When the band of the Ge-S stretch of SH bonded to Ge (mixed with the motion of the slab's own bonds; 4 modes per cell) on 2×1-reconstructed (100) face of germanium with each row consisting of identically oriented SH–Ge–Ge–H dimers (slab model with a cell area of 1.3 nm²) is calculated with r²SCAN+rVV10, the harmonic band position averaged over modes with intensities as weights is 382 cm^-1 and the harmonic vibrational frequency upon H-to-D isotopic substitution is 373 cm^-1.
We ran r²SCAN on the Si–H complex (Si<sub>Hf</sub>–H<sub>i</sub>) in hafnia in Pca2<sub>1</sub> (charge -1, C1 symmetry, local vibrational mode: the 3rd highest of 6, a bend or wag of H across its bond to Si) and found that its mode frequency (harmonic) is 951 cm^-1, its wavenumber ν̃ in the harmonic approximation (Si-30 replacing Si-28 on the defect's Si site) is 949 cm^-1 and its harmonic wavenumber after ¹⁶O → ¹⁸O isotopic substitution of one oxygen atom 1.64 Å from the defect's silicon is 937 cm^-1.
When C on O's site next to interstitial K in alpha-quartz SiO2 in P3221 (charge +1, C1 symmetry, local vibrational mode: the only one, an asymmetric Si-C-Si stretch, in a phonon gap) is calculated with HSE06 at r²SCAN's lattice (remark: its lab check passed, but had no case like this), the mode frequency (harmonic) is 1038 cm^-1.
We ran GGA-PBEsol on the band of the twist of SiH2 bonded to Cl and Ge (one mode per cell) at the reacting site after the step SiH2Cl2(g) → SiH2Cl* + Cl* (at two bonded surface atoms (bare Ge and bare Ge)) on otherwise H-terminated Si(110) (slab model with a cell area of 1.3 nm²) (remark: the product may have lower forms) and found that its harmonic normal-mode frequency is 649 cm^-1.
When the band of the antisymmetric Si-N stretch of NH bonded to two Si (one mode per cell) at the reacting site after the step N-H* + SiMe3Cl → N-SiMe3* + HCl on β-Si<sub>3</sub>N<sub>4</sub>(0001) functionalized with NH<sub>2</sub> at 6.0/nm² and NH at 6.0/nm² (slab model with a cell area of 1.5 nm²) is calculated with GGA-PBEsol (remark: such values missed their lab check in r2SCAN+rVV10; the product may have lower forms), the harmonic normal-mode frequency is 971 cm^-1.
When the band of the rock of CH3 bonded to Si (mixed with the antisymmetric Si-C stretch of CH3 bonded to Si; the lower in wavenumber of 2 such; 2 modes per cell) at the reacting site after the step O-H* + SiMe3(NMe2) → O-SiMe3* + HNMe2 on amorphous Al2O3 with 7.2 OH per nm² (1.1 nm² cell) is calculated with GGA-PBEsol (remark: such values missed their lab check in r2SCAN+rVV10; one small patch, and a learned potential made the glass; the product may have lower forms), the harmonic band position averaged over modes with intensities as weights is 729 cm^-1.
We ran PBEsol at r²SCAN's lattice on the N–H complex (N<sub>O</sub>–H<sub>i</sub>) in hexagonal lanthana in P-3m1 (charge 0, at a 6-fold site of O, C3v symmetry, local vibrational mode: the 2nd highest of 2, a bend or wag of H across its bond to N, 2-fold degenerate) and found that its mode frequency (harmonic) is 749 cm^-1.
We ran r²SCAN on the Mg–C complex (Mg<sub>Si</sub>–C<sub>i</sub>) in 4H-silicon carbide (4H polytype, charge 0, C1 symmetry, local vibrational mode: the 2nd highest of 2, an asymmetric Si-C-Si stretch, in a phonon gap) (remark: its lab check passed, but had no case like this; the structure may be metastable in r2SCAN) and found that its mode frequency (harmonic) is 701 cm^-1 and its harmonic LVM frequency (defect carbon as ¹³C instead of ¹²C) is 687 cm^-1.